Calculated properties

[PBEsol] Ta3AlC2 (P63/mmc), +1% uniaxial strain along [0001]: density of states within about 0.4 eV of the Fermi level = 0.187 states/eV per atom, energy relative to the unstrained cell = 1.338 meV/atom, uniaxial stress, positive in tension = 3.293 GPa
[PBEsol] tetragonal Ca3 N6 W2 (I4/mmm, tetragonal), biaxial ε∥ = -2.4%, (001) plane: density of states within about 0.4 eV of the Fermi level = 0.103 states/eV per atom, energy relative to the unstrained cell = 17.22 meV/atom, mean in-plane stress, positive in tension = -8.685 GPa
[SevenNet-0 (machine-learned potential)] PtPd2 (P-3m1), +3% biaxial strain in the (0001) plane, other dimensions held: lowest optical phonon at the zone centre (negative if imaginary) = 56.20 cm⁻¹
[PBEsol] orthorhombic B1 Ca2 Co2 Si1 (Immm, orthorhombic), (100) in-plane biaxial strain of -3%, no out-of-plane cell relaxation (remark: without LO-TO splitting): highest zone-center phonon frequency = 915 cm⁻¹
[r2SCAN] TiAg3Se4 (P-43m): lattice constant a = 6.210 Å, density = 4.767 g/cm³, mean distance to the nearest neighbour = 2.502 Å
[LDA] trigonal Au1 Pd1 Sn2 (P-3m1, trigonal): volume = 20.4 Å³ per atom
[r2SCAN+D3(BJ)] TiSe3 (P21/m): formation energy = -0.97 eV per atom
[PET-MAD-S 1.6 (machine-learned potential)] NiAs-type TiSe (P63/mmc), +1% biaxial strain in the (11-20) plane: energy relative to the unstrained cell = 2.461 meV/atom, mean in-plane stress, positive in tension = 2.272 GPa
[PET-OMat-S (machine-learned potential)] trigonal ordered Mg0.5Zn0.5S0.75Se0.25 (P3m1, trigonal), uniaxial strain ∥ [11-20]: +1%: volume = 22.6 Å³ per atom
[PET-OMat-S (machine-learned potential)] manganese aluminum boride MAB phase, uniaxial strain ∥ [100]: +2%: energy relative to the unstrained cell = 3.828 meV/atom, uniaxial stress, positive in tension = 6.529 GPa
[PBEsol] rhombohedral Mn1 Ni1 Y1 Zn1 (R3m, rhombohedral) (remark: without LO-TO splitting): highest zone-center phonon frequency = 278 cm⁻¹
[HSE06] tetragonal Cu2 Pd2 Sn1 (I4mm, tetragonal), in the unit cell of Au2Cu2Sn: lowest optical phonon at the zone centre (negative if imaginary) = 59.76 cm⁻¹
[rev-vdW-DF2] TiP-type zirconium monoarsenide, +5.4% shear, axes [11-20] and [0001]: density of states within about 0.2 eV of the Fermi level = 0.325 states/eV per atom, energy relative to the unstrained cell = 21.35 meV/atom, shear stress = 6.198 GPa
[LDA] monoclinic ordered Ba1.5Sr0.5GeSe4 (Pm, monoclinic) (remark: doubtful: it includes the strain energy of another functional's geometry): formation energy = -1.34 eV per atom
[PBEsol] MgBe2HgTe4 (P-42m): formation energy = -0.36 eV per atom
[WC] Ga5As3Sb2 (Imm2): volume = 25.4 Å³ per atom
[r2SCAN] cubic N1 Pd1 V3 (Pm-3m, cubic): calculated band gap = 0.00 eV
[EAM (force field)] rhombohedral Al3 Pd1 Zr2 (R-3m, rhombohedral) (remark: doubtful: it relaxed to a cell whose proportions differ from the given one's by over 8%; without LO-TO splitting): highest zone-center phonon frequency = 388 cm⁻¹
[r2SCAN] orthorhombic Al2 Ga1 Lu1 N4 (Pmm2, orthorhombic): lowest optical phonon at the zone centre (negative if imaginary) = 116.2 cm⁻¹, mean electronic relative permittivity = 5.235, long-wavelength refractive index (mean over directions) = 2.288
[r2SCAN+rVV10] PdSe2Br2Cl4 (P-1), at 6 GPa (remark: doubtful: the cells may differ in a second way, such as a distortion that only some of them made, so their differences needn't come from the stated change): calculated smallest direct gap = 1.438 eV
[HSE06] monoclinic Hg3 Mg2 Pb1 Se3 Te3 (Cm, monoclinic): lowest optical phonon at the zone centre (negative if imaginary) = 28.47 cm⁻¹
[PET-OMAD-S+D3(BJ) (machine-learned potential)] orthorhombic Al1 Ga2 P3 (Cmc21, orthorhombic): volume = 19.7 Å³ per atom
[PBEsol] cubic Al2 F6 Mo1 Na1 (Fm-3m, cubic), in the unit cell of NaMoTl2F6: lowest optical phonon at the zone centre (negative if imaginary) = -155.8 cm⁻¹
[PBEsol] B3 magnesia: lattice constant a = 4.572 Å, density = 2.802 g/cm³, mean distance to the nearest neighbour = 1.980 Å, mean distance from Mg to its 4 nearest neighbours = 1.980 Å [experiment: MgO (magnesia, Fm-3m): density 3.58 g/cm³]